Within r2SCAN, strontium hydroxychloride (Sr(OH)Cl) [#186] is found to have a hydrogenic donor ionization energy E_D of 218.68 meV, an effective Bohr radius of a hydrogenic donor of 5.8 angstrom and a static dielectric constant for point-charge screening of 6.3.